Simulation summary

We ran rVV10 on orthorhombic magnesium tin oxide MgSn₅O₆ [Pmm2] (remark: without LO-TO splitting) and found that its highest optical phonon frequency at Γ is 578 cm⁻¹.

When rhombohedral Pt-Ag-Cu compound PtAgCu₃ [R3m] is calculated with SevenNet-0 (machine-learned potential) (remark: without LO-TO splitting), the highest optical phonon frequency at Γ is 228 cm⁻¹.